Simulation summary

compound	system	theory	remark	result
gaseous WO(OEt)2	name: diethoxooxotungsten	ωB97M-V//ωB97X-D3(BJ)	not checked against measurements	adiabatic electron affinity EA_ad 0.47 eV
gaseous Hf(NMe2)3(OiPr)	name: tris(dimethylamido)(isopropoxo)hafnium	B2GP-PLYP-D3(BJ)//ωB97X-D3(BJ)	not checked against measurements; the ion is at best metastable	adiabatic electron affinity EA_ad -0.68 eV; vertical detachment energy (VDE) of the anion 0.41 eV
gaseous SnF3(SMe2)	name: (dimethyl sulfide)trifluorotin	ωB97M-V//ωB97X-D3(BJ)	not checked against measurements	adiabatic electron affinity for forming the anion as weakly bound fragments 3.73 eV
gaseous CHCO	-	ωB97M-V//ωB97X-D3(BJ)	not checked against measurements	adiabatic electron affinity EA_ad 2.22 eV
gaseous Li(OAc)	name: (acetato)lithium	r²SCAN-D4//ωB97X-D3(BJ)	not checked against measurements; more diffuse functions might bind the anion more	adiabatic electron affinity EA_ad 0.20 eV; vertical detachment energy (VDE) of the anion 0.21 eV
gaseous CF3CH2	name: 2,2,2-trifluoroethyl radical	B2GP-PLYP-D3(BJ)//ωB97X-D3(BJ)	-	adiabatic electron affinity EA_ad 1.38 eV
gaseous GaH3(NH3)	name: amminetrihydridogallium	CCSD(T)//ωB97X-D3(BJ)	not checked against measurements; the ion is at best metastable; a dipole-bound anion wouldn't show in this basis	adiabatic electron affinity for forming the anion as weakly bound fragments -0.32 eV
gaseous MgH(NH2)	name: amidohydridomagnesium	r²SCAN-D4//ωB97X-D3(BJ)	not checked against measurements; the ion is at best metastable	adiabatic electron affinity EA_ad 0.27 eV; vertical detachment energy (VDE) of the anion 0.77 eV